r²SCAN gives cubic perovskite NaTaO3 an elastic shear modulus of 121.8 GPa and a tensile modulus of 307 GPa.
r²SCAN gives tetragonal Cs3Pb2F11 (I4/mmm, #139) a density ρ of 4.71 g/cm³, a decomposition energy ΔE_d (compound minus competing phases) of 15 meV/atom and an atomization energy per atom of 3.63 eV atom⁻¹.
r²SCAN predicts that LiCo3S8 (R-3) has a maximum local magnetic moment of 0.78 Bohr magnetons, a saturation magnetization of 0.13 T, an absolute value of the spin polarization at E_F of 100 % and an energy advantage of parallel spin alignment over the best alternative arrangement of 29 meV per magnetic atom.
GGA-PBE gives cubic MgRu2Ga (Fm-3m, #225) an E_f of -0.1 eV atom⁻¹.